{"compound": "Na2TaNbO6", "space_group": "R3", "method": "TASK", "remark": "doubtful", "reciprocal of the direction-averaged inverse hole effective mass [m_0]": 4.632}
{"compound": "Zn5S2SeTe2", "space_group": "R3m", "system": "(11-20)-oriented surface, film thickness 8.1 Å", "method": "N12", "E_vac − E_VBM [eV]": 5.29}
{"compound": "Cu2RhSe4", "space_group": "P2/m", "system": "point defect Br_Se (next to 2 Cu and 2 Rh), site fraction 1/16", "method": "PET-OMAD-S (machine-learned potential)", "substitution energy [eV]": -0.02}
{"compound": "Co4Sb4TeS3", "space_group": "P1", "method": "r²SCAN", "ΔH_mix relative to CoSbS (P21/c) and CoSbTe (P21/c) [meV per atom]": 50.14}
{"compound": "Cr2Mn", "space_group": "P-3m1", "method": "r²SCAN", "D(E) averaged from about 0.2 eV below to about 0.2 eV above EF [states/eV per atom]": 1.213, "average Fermi velocity [10⁵ m/s]": 3.437}
{"compound": "CaAu2Si2", "space_group": "I4/mmm", "system": "neutral Au vacancy, 25-atom cell", "method": "r²SCAN", "D(E) averaged from about 0.4 eV below to about 0.4 eV above EF [states/eV per atom]": 0.299}
{"compound": "In2GaAsSb2", "space_group": "P-4m2", "system": "point defect Ga_In^0 (site 1 of 2), 24-atom supercell, referenced to the pure elements", "method": "LDA", "remark": "doubtful: it includes the strain energy of another functional's geometry", "defect formation enthalpy ΔHf [eV]": 0.08}
{"compound": "In6GaAs7", "space_group": "Cm", "system": "Pb substituting for In (site 6 of 6), 1 in 18", "method": "rMS-RPBEl", "remark": "doubtful: it includes the strain energy of another functional's geometry", "substitution energy [eV]": 0.97}
{"compound": "CaMg2CdTe4", "space_group": "I4/mmm", "method": "HSE", "E_f [eV/atom]": -1.00}
{"compound": "Sr2PtPd3", "space_group": "R-3m", "system": "point defect Zn_Pt, site fraction 1/4", "method": "HSE", "substitution energy [eV]": 0.49}
{"compound": "YZr4Ru5", "space_group": "P4/mmm", "system": "(110)-oriented surface, film thickness 4.6 Å", "method": "HSE", "electron work function [eV]": 3.93}
{"compound": "Ru3Ir", "space_group": "P6_3/mmc", "system": "(0001)-oriented surface, film thickness 8.6 Å", "method": "r²SCAN", "electron work function [eV]": 5.20}
{"compound": "Pd8Cu3", "space_group": "C2/m", "system": "(100)-oriented surface, film thickness 8.3 Å", "method": "PET-OMat-S (machine-learned potential)", "surface energy [J m-2]": 1.63}
{"compound": "P2WO8", "system": "sheet", "method": "r²SCAN", "E_vac − E_VBM [eV]": 10.07}
{"compound": "RhCoP", "space_group": "P4/nmm", "system": "(100)-oriented surface, film thickness 14.0 Å", "method": "r²SCAN", "electron work function [eV]": 4.96}
{"compound": "MgPb3Sn2S6", "space_group": "P3m1", "method": "r²SCAN", "remark": "doubtful: the cell's symmetry or starting geometry may have kept it from a lower structure", "a [Å]": 4.089, "cell parameter along the c axis [Å]": 20.29}